DFT results

Crystal; Case; Method; Remark; Result
V–O bond cleavage in VO(OH)₂-OVO(OH)₂ (a cluster model of V₂O₅) by OH⁻ in aqueous solution; explicit solvation by 3 extra waters, 1 molar etchant, hydrolytic mechanism; r2SCAN-D4/SMD//B3LYP-D4; "this method missed its lab check; the change with temperature is unreliable; the metal has fewer neighbors than in many solids, so may react far more easily than its film; the metal may hold too few waters; ωB97M-V's barriers on metals are below measured ones; forms with a further bridge, which can be much lower, were left out"; per-bond log10 TST rate (rate in s⁻¹) for 1 M etchant at T = 80 °C 6.3
the aqueous cleavage of the Si-Si bond of Si(OH)3-SiH3 (a cluster model of silicon) by F⁻ with NH4⁺; 3 further explicit waters, etchant at 1 mol/L, its parts already together, associative path; DLPNO-CCSD(T)/CBS//B3LYP-D4 plus ωB97M-V/SMD solvation; this method missed its lab check; "ΔG(separated reactants → reactant complex) at 25 °C 17.7 kJ/mol; activation free energy from the separated reactants to the first transition state (Si–F bond formation) at 25 °C 50.0 kJ/mol; free-energy difference at 25 °C (first intermediate, an adduct, minus separated reactants) 30.4 kJ/mol; ΔG_TS2 (Si-Si breaking, T = 25 °C, relative to the free reactants) 59.9 kJ/mol; G(INT2) − G(separated reactants) at 25 °C (bond broken, new group on the center) 32.7 kJ/mol; free energy of the H-transfer transition state TS3 relative to the isolated reactants at 25 °C 34.6 kJ/mol"